Computed values

DFT-PBE gives ordered In0.5Ga0.5P (#156) a length of lattice vector a of 4.042 angstrom, a unit cell dimension c of 6.676 angstrom, a D_calc of 4.334 g/cm3 and a mean nearest-neighbour (NN) spacing of 2.437 angstrom.

MACE-MPA-0 (machine-learned potential) predicts that HfMgCu2S4 (#164) has an elastic stiffness c11 of 65.33 GPa, an elastic stiffness c12 of 40.11 GPa, an elastic stiffness c13 of 62.29 GPa, an elastic stiffness c33 of 210.2 GPa and an elastic stiffness c44 of -1.87 GPa.